With MACE-MPA-0 (machine-learned potential), we obtain for TiGaSb in Fdd2, no. 43 (remark: without LO-TO splitting) a highest-frequency Γ mode without LO–TO splitting of 195 1/cm. Calculations on Fe2PtNi in Cmmm, no. 65 (+1.5% (010) biaxial strain) with GGA-PBEsol yield a magnetization M of 1.61 Bohr magnetons per atom.